{"compound": "CsCuWO4", "space_group": "#216", "method": "r2SCAN+U", "formation energy [eV per atom]": -1.84}
{"compound": "Sc2B2N", "space_group": "#166", "method": "PBEsol", "density [g/cm³]": 4.03, "energy above competing phases [meV/atom]": 32, "states at Fermi level [per eV per atom]": 0.26}
{"compound": "ZrRh2Cd", "space_group": "#225", "method": "HSE06", "volume [Å³ per atom]": 16.5}
{"compound": "Ir2Pt3P10", "space_group": "#14", "method": "HSEsol", "net magnetic moment [μB per atom]": 0.00}